Computed values

compound, system, functional, remark, result
a-InGaZnO₄ cooled at a rate of 270 × 10¹² K/s, "Ga atom (neighbours O at 1.87, 1.88 and 1.91 Å; H at 1.52 Å; nearest metal Ga at 2.89 Å; 1.52 Å from the defect) at interstitial H (charge -1; as H on metal; nearest metals Ga at 1.5 Å, Zn at 2.5 Å, In at 2.6 Å, Zn at 2.9 Å and In at 3.3 Å)", r2SCAN ΔSCF, "not checked against measurements; a learned potential made the glass; usually not the lowest form at this charge; without the cell's charged background, about 0.2 eV higher per unit of positive charge", XPS chemical shift ΔEb of the Ga 2p level relative to its mean in the defect-free film -0.15 eV
"In-Ga-Zn oxide (amorphous, 5:1:6 metal atomic ratio)", metal with a share of the trapped electrons at an O vacancy (charge 0), r2SCAN ΔSCF, not checked against measurements; a learned potential made the glass; some sites may ionize in a larger cell; some sites include a lasting rearrangement of the glass, "Ga 2p XPS binding-energy shift from the element's average in the defect-free film (mean over 6 Ga-occupied sites) -0.51 eV; minimum Ga 2p core-level shift (CLS) across 6 Ga sites, referenced to the mean Ga binding energy in the defect-free film -0.90 eV; Ga 2p core-level binding energy shift relative to the Ga average in the defect-free film (maximum over 6 sites where the atom is Ga) -0.31 eV; 1σ of the Ga 2p CLS (N = 6 sites with Ga as that atom) 0.21 eV; In 3d XPS binding-energy shift from the element's average in the defect-free film (mean over 15 In-occupied sites) -0.29 eV; minimum In 3d core-level shift (CLS) across 15 In sites, referenced to the mean In binding energy in the defect-free film -0.73 eV"
"indium gallium oxide (amorphous, 3 In per 1 Ga)", "Ga atom (with a share of the trapped electrons; neighbours O at 1.87, 2.00, 2.04 and 2.08 Å; nearest metal In at 2.64 Å; 1.99 Å from the defect) at an O vacancy (charge 0; the missing O was bonded to 1 In and 2 Ga; nearest metals Ga at 2.0 Å, In at 2.0 Å, Ga at 2.7 Å, Ga at 3.2 Å and In at 3.5 Å)", HSE06 ΔSCF on r2SCAN geometries, not checked against measurements; a learned potential made the glass, XPS chemical shift ΔEb of the Ga 2p level relative to its mean in the defect-free film -0.35 eV
"indium gallium oxide (amorphous, 1 In per 5 Ga)", "Ga atom (neighbours O at 1.80, 1.93, 2.11 and 2.23 Å; H at 1.56 Å; nearest metal Ga at 2.89 Å; 1.56 Å from the defect) at interstitial H (charge -1; as H on metal; nearest metals Ga at 1.6 Å, Ga at 2.0 Å, Ga at 2.4 Å, In at 3.1 Å and Ga at 3.2 Å)", LAK ΔSCF on r2SCAN geometries, "not checked against measurements; a learned potential made the glass; usually not the lowest form at this charge; without the cell's charged background, about 0.2 eV higher per unit of positive charge", XPS chemical shift ΔEb of the Ga 2p level relative to its mean in the defect-free film -0.28 eV
"In-Ga-Zn oxide (amorphous, 2:3:1 metal atomic ratio)", "Ga atom (neighbours O at 1.78, 1.85 and 1.90 Å; H at 1.59 Å; nearest metal In at 3.08 Å; 1.59 Å from the defect) at an O vacancy holding one H (charge -1; as H on metal; the missing O was bonded to 2 In and 1 Ga; nearest metals Ga at 1.8 Å, In at 2.2 Å, In at 2.2 Å, Ga at 3.4 Å and In at 3.5 Å)", HSE06 ΔSCF on r2SCAN geometries, "not checked against measurements; a learned potential made the glass; it may ionize in a larger cell; metals trap two of the electrons, and in HSE06 such forms are almost never as stable as charge +1; includes a lasting rearrangement of the glass; without the cell's charged background, about 0.2 eV higher per unit of positive charge", XPS chemical shift ΔEb of the Ga 2p level relative to its mean in the defect-free film 0.32 eV
a-Ga₂O₃, "Ga atom (neighbours O at 1.87, 1.91, 1.94, 1.96 and 2.05 Å; nearest metal Ga at 2.93 Å; 2.72 Å from the defect) at interstitial H (charge +1; as a hydroxyl; nearest metals Ga at 2.4 Å, Ga at 2.5 Å, Ga at 2.5 Å, Ga at 2.7 Å and Ga at 2.8 Å)", r2SCAN ΔSCF, "not checked against measurements; a learned potential made the glass; without the cell's charged background, about 0.2 eV higher per unit of positive charge", XPS chemical shift ΔEb of the Ga 2p level relative to its mean in the defect-free film 0.53 eV
"In-Ga-Zn oxide (amorphous, 1:3:2 metal atomic ratio)", "Ga atom (with a share of the trapped electrons; neighbours O at 1.88, 1.89 and 1.90 Å; nearest metal Ga at 2.48 Å; 1.66 Å from the defect) at an O vacancy holding one H (charge -1; as H on metal; the missing O was bonded to 1 In and 2 Ga; nearest metals Ga at 1.5 Å, Ga at 1.7 Å, In at 2.7 Å, Zn at 3.1 Å and In at 3.5 Å)", r2SCAN ΔSCF, "not checked against measurements; a learned potential made the glass; metals trap two of the electrons, and in HSE06 such forms are almost never as stable as charge +1; without the cell's charged background, about 0.2 eV higher per unit of positive charge", XPS chemical shift ΔEb of the Ga 2p level relative to its mean in the defect-free film -0.30 eV
"In-Ga-Zn oxide (amorphous, 1:2:1 metal atomic ratio)", "Ga atom (with a share of the trapped electrons; neighbours O at 1.88, 1.90 and 1.94 Å; nearest metal Ga at 2.52 Å; 1.66 Å from the defect) at an O vacancy (charge 0; the missing O was bonded to 3 Ga; nearest metals Ga at 1.5 Å, Ga at 1.7 Å, Ga at 2.6 Å, Ga at 3.4 Å and Zn at 3.4 Å)", r2SCAN ΔSCF, not checked against measurements; a learned potential made the glass, XPS chemical shift ΔEb of the Ga 2p level relative to its mean in the defect-free film -0.22 eV
"In-Ga-Zn oxide (amorphous, 1:1:2 metal atomic ratio)", "Ga atom (neighbours O at 1.82, 1.83, 1.84 and 1.85 Å; nearest metal Ga at 2.99 Å; 3.81 Å from the defect) at interstitial H (charge +1; as a hydroxyl; nearest metals Zn at 2.3 Å, Zn at 2.6 Å, Zn at 2.6 Å, In at 2.7 Å and In at 2.8 Å)", HSE06 ΔSCF on r2SCAN geometries, "not checked against measurements; a learned potential made the glass; without the cell's charged background, about 0.2 eV higher per unit of positive charge", XPS chemical shift ΔEb of the Ga 2p level relative to its mean in the defect-free film -0.23 eV
amorphous Ga-Zn oxide (Ga:Zn = 5:1), "Ga atom (neighbours O at 1.82, 1.85 and 1.87 Å; H at 1.55 Å; nearest metal Ga at 3.10 Å; 1.55 Å from the defect) at an O vacancy holding two H (charge 0; as two H on metals; the missing O was bonded to 2 Ga and 2 Zn; nearest metals Zn at 1.8 Å, Ga at 2.0 Å, Ga at 2.1 Å, Zn at 2.3 Å and Ga at 3.3 Å)", HSE06 ΔSCF on r2SCAN geometries, not checked against measurements; a learned potential made the glass, XPS chemical shift ΔEb of the Ga 2p level relative to its mean in the defect-free film -0.27 eV
wurtzite GaN, "pair made of a P dopant on a N site and a P dopant on a N site, charge 0, atom: Ga with 2 N at 1.91 to 1.92 Å and 2 P at 2.20 Å, 2.2 Å from the defect", r2SCAN ΔSCF, "such values missed their lab check, which had only other elements", Ga 2p core-level binding energy shift from the defect-free crystal -0.30 eV; Ga 2p initial-state CLS vs. defect-free bulk 0.16 eV; final-state contribution to the Ga 2p core-level shift relative to the perfect crystal -0.46 eV
Al₂O₃ on the Ga-terminated GaAs(001) surface, Ga atom (bonded to 3 O at 1.93 to 2.09 Å and 2 As at 2.58 to 2.64 Å; 0.1 Å into the GaAs from the interface) in a stack, HSE06 ΔSCF, atoms' shifts narrowly missed their lab check; one small model of the interface, "Ga 2p core-electron binding energy shift (ΔCEBE), with the GaAs interior average set to zero 0.60 eV"
amorphous HfO2 on amorphous InGa3Zn2O8, Ga atom (bonded to 5 O at 1.82 to 2.03 Å; 4.1 Å from the defect's centre; 2.2 Å into the amorphous InGa3Zn2O8 from the interface) at C on O's site with added H (charge +4; spin moment 1 μB; 1.0 Å into the amorphous InGa3Zn2O8 from the interface) in a stack, PBEsol ΔSCF on HSE06 geometries, atoms' shifts narrowly missed their lab check; one small model of the interface; the mean of any spin-split line; includes a wider rearrangement of the stack; atoms move off their sites; a lower structure may be missing, Ga 2p core-level shift relative to the same atom in the defect-free structure 0.41 eV
"gallium zinc oxide (amorphous, 2 Ga per 1 Zn)", "Ga atom (with a share of the trapped electrons; neighbours O at 1.89, 1.95, 2.00 and 2.02 Å; nearest metal Ga at 2.57 Å; 1.74 Å from the defect) at an O vacancy (charge 0; the missing O was bonded to 3 Ga; nearest metals Ga at 1.6 Å, Ga at 1.7 Å, Ga at 2.4 Å, Ga at 2.8 Å and Zn at 3.1 Å)", r2SCAN ΔSCF, not checked against measurements; a learned potential made the glass; includes a lasting rearrangement of the glass, XPS chemical shift ΔEb of the Ga 2p level relative to its mean in the defect-free film -1.16 eV
a-Al₂O₃ on a-InGaZnO₄, Ga atom (bonded to 4 O at 1.81 to 1.92 Å; 3.4 Å into the amorphous InGaZnO4 from the interface) in a stack, HSE06 ΔSCF, atoms' shifts narrowly missed their lab check; one small model of the interface, "Ga 2p core-electron binding energy shift (ΔCEBE), with the a-InGaZnO₄ interior average set to zero -0.17 eV"
"gallium zinc oxide (amorphous, 1 Ga per 1 Zn)", "Ga atom (with a share of the trapped electrons; neighbours O at 1.82, 1.87 and 1.99 Å; nearest metal Zn at 2.62 Å; 1.5 Å from the defect) at an O vacancy holding one H (charge -1; as H on metal; the missing O was bonded to 1 Ga and 3 Zn; nearest metals Ga at 1.5 Å, Zn at 1.7 Å, Zn at 1.8 Å, Zn at 2.0 Å and Ga at 3.3 Å)", LAK ΔSCF on r2SCAN geometries, "not checked against measurements; a learned potential made the glass; metals trap two of the electrons, and in HSE06 such forms are almost never as stable as charge +1; without the cell's charged background, about 0.2 eV higher per unit of positive charge", XPS chemical shift ΔEb of the Ga 2p level relative to its mean in the defect-free film -0.53 eV